Simulation summary

We ran GGA-PBEsol on the (11-20) surface of WSiC2 (R3m) (6.2 Å film) and found that its surface formation energy is 2.21 J m⁻².
We ran HSE06 on a (11-20) film of MgTe (about 9 Å thick, with S for the outermost Te) and found that its calculated bandgap is 3.58 eV.
We ran GGA-PBE on a manganese atom occupying a titanium lattice site (MnTi) in titanium monosilicide (Cmmm, No. 65) (site fraction 1/16) and found that its lattice parameter along the a axis is 3.632 Å, its b lattice parameter is 4.201 Å, its c-axis lattice parameter is 3.798 Å, its average bond length at the dopant site (12 nearest neighbors) is 2.700 Å and its per-atom volume change ΔV/V0 is -0.909 %.
We ran GGA-PBE on the ZrTi5N6 (100) surface (C2/m, No. 12) (thickness t = 19.5 Å) and found that its avg. NN distance rNN is 2.104 Å, its z_max − z_min of the slab's atomic positions is 17.49 Å and its shortest nearest-neighbor distance is 2.047 Å.
When the ordered ZnS0.5Se0.5 (11-20) surface (P3m1, No. 156) (thickness t = 5.8 Å) is calculated with HSE06@PBE, the VBM depth below vacuum is 6.77 eV.
When AuInSn (R-3m, No. 166) is calculated with GGA-PBEsol, the lattice parameter along the a axis is 4.669 Å, the c-axis lattice parameter is 22.88 Å, the theoretical density is 9.930 g/cm3, the avg. NN distance rNN is 2.832 Å and the shortest nearest-neighbor distance is 2.822 Å.
We ran PBE+D3 on the phenacite-type trigermanium tetranitride (0001) surface (thickness t = 6.2 Å) and found that its calculated bandgap is 1.19 eV.
We ran GGA-PBE on the B2NAs (010) surface (C2/m, No. 12) (thickness t = 3.9 Å) and found that its density of states within about 0.2 eV of the Fermi energy is 0.182 states/eV per atom.
When Hf substituting for Zr (site 3 of 3) in Zr5C2N3 (R-3m) (20% Hf) is calculated with RPBE, the density of states within about 0.4 eV of the Fermi energy is 0.251 states/eV per atom.
We ran HSE06 on GaAl2As3 (Imm2, No. 44) and found that its calculated lowest direct band-gap energy E_dir is 2.267 eV.
We ran MACE-MPA-0 (machine-learned potential) on the fcc cobalt metal (001) surface (thickness t = 5.2 Å) and found that its surface formation energy is 2.65 J m⁻². Measurements on Co (Fm-3m) find a mean surface energy of 2.282 J/m² (high temperature, near melting point).
When a (010)-oriented slab of disilicon dinitride oxide (ca. 8 Å thick) is calculated with PBE+D3, the VBM depth below vacuum is 6.57 eV.